* amorphous HfO<sub>2</sub> with 6.7 OH/nm², reaction O-[C3H9Si]* + Hf(NO3)4 → O-Hf(NO3)3* + [C3H9Si]NO3 at a full inhibitor layer of (dimethylamino)trimethylsilane (bound by SiMe3(NMe2) + H* → SiC3H9* + C2H7N; 2.5 per nm²), 1.19 nm² periodic slab, gas held at 10 Pa: transition-state theory on HSE06-D3(BJ)//r²SCAN+rVV10 (remark: not checked against measurements; one patch of a glass that a learned potential made; with estimated vibrations) decadic logarithm of the rate coefficient in s⁻¹ for reaction out of the adsorbed state at 250 °C -11.3
* amorphous SiO<sub>2</sub> bearing 4.1 fluorine atoms per square nanometer, reaction MoOCl4 → MoOCl4* (with its Mo=O added across a bond of the surface's Si, which opens), 1.45 nm² periodic slab, gas held at 10 Pa: transition-state theory on optB88-vdW//r²SCAN+rVV10 (remark: r2SCAN+rVV10 missed its lab check on sticking probabilities; a higher saddle may lie on the way; one patch of a glass that a learned potential made; the slab has a lower form; with estimated vibrations) decadic logarithm of the rate coefficient in s⁻¹ for reaction out of the adsorbed state at 250 °C -1.0